[r²SCAN] tetragonal BiRbF4 in P4/mmm, no. 123: formation energy = -2.74 eV atom⁻¹
[r²SCAN] hexagonal Pt2U3Si4 in P-62m, no. 189: formation energy = -0.79 eV atom⁻¹
[r²SCAN+rVV10] NaAgHg2F6 in R3: formation energy = -1.78 eV atom⁻¹
[r²SCAN+rVV10] tetragonal CdAg2SiSe4 in I-42m, no. 121: formation energy = -0.41 eV atom⁻¹